Simulation summary

[r2SCAN] CGe3PbSi3 [No. 25], +3.6% biaxial strain in the (100) plane (remark: without LO-TO splitting): highest-frequency Γ mode without LO–TO splitting = 682 cm^-1
[PBEsol] InIrRhTa [No. 119], on the lattice of ZrIrRhIn (remark: doubtful): Drude ħω_p (ab-plane component) = 2.444 eV
[PBEsol] Ba2CaAl [P4mm]: crystal density = 3.517 g/cm3, mean nearest-neighbour (NN) spacing = 3.475 Å, a-axis length = 4.000 Å, cell parameter along the c axis = 10.09 Å, mean distance d_avg of the 13 nearest atoms from the Ba site = 4.107 Å
[AFQMC] SrS2 (strontium disulfide) [No. 15]: atomisation energy per atom = 4.204 eV/atom